First-principles data

gaseous NbI2, name: niobium diiodide | ωB97M-V//ωB97X-D3(BJ) | contribution of niobium 4d atomic orbitals to the molecular orbital that loses an electron on vertical ionization 55 % | contribution of niobium 5s atomic orbitals to the molecular orbital that loses an electron on vertical ionization 34 % | contribution of iodine 5p atomic orbitals to the molecular orbital that loses an electron on vertical ionization 6 % | root-mean-square (RMS) radius of the orbital from which the electron is removed in vertical ionization 1.6 Å